Calculated properties

compound & case & functional & remark & quadrupole coupling C_Q of ¹⁷O [MHz] \\
\hline
a-InGaZnO4 model prepared by cooling at 270 K/ps & O atom (bonded to 2 In and 1 Ga; 3.61 Å from the defect) at interstitial H (charge -1; as H on metal; nearest metals Zn at 1.7 Å, In at 1.8 Å, Zn at 2.9 Å, Ga at 3.2 Å and In at 3.4 Å) & LAK on r2SCAN geometries & such values missed their lab check; a learned potential made the glass; usually not the lowest form at this charge; includes a lasting rearrangement of the glass & 4.99 \\